First-principles data

formula, symmetry, functional, result
Yb2TcH6, Fm-3m, r²SCAN, average Bader volume of Yb 14.8 Å^3; average Bader volume of Tc 16.3 Å^3; average Bader volume of H 7.2 Å^3
Mn3Ni4Zn, R-3m, r²SCAN, average Bader volume of Mn 11.0 Å^3; average Bader volume of Ni 13.2 Å^3; average Bader volume of Zn 11.7 Å^3
SrNi3Rh4O12, Im-3, r2SCAN+U, average Bader volume of Sr 14.1 Å^3; average Bader volume of Ni 9.2 Å^3; average Bader volume of Rh 10.8 Å^3; average Bader volume of O 10.3 Å^3
Sc3Mn4Ge4, Immm, r²SCAN, average Bader volume of Sc 11.9 Å^3; average Bader volume of Mn 14.4 Å^3; average Bader volume of Ge 23.6 Å^3
K3BS3O12, Ibca, r²SCAN, average Bader volume of K 20.3 Å^3; average Bader volume of B 1.1 Å^3; average Bader volume of S 3.7 Å^3; average Bader volume of O 16.9 Å^3
Ca2AgGe3, Fmmm, r²SCAN, average Bader volume of Ca 14.8 Å^3; average Bader volume of Ag 26.0 Å^3; average Bader volume of Ge 27.0 Å^3
Mg3ZnSn3, Cmmm, r²SCAN, average Bader volume of Mg 7.5 Å^3; average Bader volume of Zn 28.5 Å^3; average Bader volume of Sn 37.5 Å^3
Y3Mg3CuAuGa, P-6, r²SCAN, average Bader volume of Y 17.7 Å^3; average Bader volume of Mg 8.7 Å^3; average Bader volume of Cu 41.2 Å^3; average Bader volume of Au 40.8 Å^3; average Bader volume of Ga 38.9 Å^3
Y6SnTe5, C2/m, r2SCAN+rVV10, average Bader volume of Y 17.3 Å^3; average Bader volume of Sn 41.8 Å^3; average Bader volume of Te 41.0 Å^3
Ba8Pt2AuIn, P2/m, r²SCAN, average Bader volume of Ba 43.7 Å^3; average Bader volume of Pt 50.9 Å^3; average Bader volume of Au 54.0 Å^3; average Bader volume of In 78.7 Å^3
Ba2EuB6O12, R-3, r²SCAN, average Bader volume of Ba 25.3 Å^3; average Bader volume of Eu 18.7 Å^3; average Bader volume of B 1.7 Å^3; average Bader volume of O 16.5 Å^3
Cu2MgO4, Cmcm, r²SCAN, average Bader volume of Cu 7.5 Å^3; average Bader volume of Mg 4.7 Å^3; average Bader volume of O 11.1 Å^3
C19H19NO, Cc, r2SCAN+rVV10, average Bader volume of C 9.4 Å^3; average Bader volume of H 6.7 Å^3; average Bader volume of O 11.8 Å^3; average Bader volume of N 16.9 Å^3
Hf2Zn2Sn, Cmmm, r²SCAN, average Bader volume of Hf 16.7 Å^3; average Bader volume of Zn 16.7 Å^3; average Bader volume of Sn 24.9 Å^3
Fe10OF19, Amm2, r2SCAN+U, average Bader volume of Fe 9.5 Å^3; average Bader volume of O 14.5 Å^3; average Bader volume of F 13.3 Å^3
Ac5Mo2O12, C2/m, r2SCAN+U, average Bader volume of Ac 22.5 Å^3; average Bader volume of Mo 10.4 Å^3; average Bader volume of O 15.7 Å^3
C32H24N2O2, C2, r2SCAN+rVV10, average Bader volume of C 10.6 Å^3; average Bader volume of H 6.7 Å^3; average Bader volume of O 18.7 Å^3; average Bader volume of N 10.4 Å^3
L10 PtZn, P4/mmm, r²SCAN, average Bader volume of Pt 18.2 Å^3; average Bader volume of Zn 10.1 Å^3
Ba2Ga3Si, P-6m2, r²SCAN, average Bader volume of Ba 29.3 Å^3; average Bader volume of Ga 26.4 Å^3; average Bader volume of Si 29.2 Å^3
YMg7Ag5, Imm2, r²SCAN, average Bader volume of Y 20.1 Å^3; average Bader volume of Mg 9.7 Å^3; average Bader volume of Ag 34.7 Å^3
Sr2CaGa2, R-3m, r²SCAN, average Bader volume of Sr 22.8 Å^3; average Bader volume of Ca 20.4 Å^3; average Bader volume of Ga 43.3 Å^3
AlB2-type MgB2, -, r²SCAN, average Bader volume of Mg 4.9 Å^3; average Bader volume of B 11.8 Å^3
C13H14ClNO7S, P-1, r2SCAN+rVV10, average Bader volume of C 8.8 Å^3; average Bader volume of H 6.2 Å^3; average Bader volume of O 16.0 Å^3; average Bader volume of N 15.8 Å^3; average Bader volume of S 5.5 Å^3; average Bader volume of Cl 31.1 Å^3
K3YBi2Se6, C2/m, r2SCAN+rVV10, average Bader volume of K 21.4 Å^3; average Bader volume of Y 15.5 Å^3; average Bader volume of Bi 23.7 Å^3; average Bader volume of Se 37.8 Å^3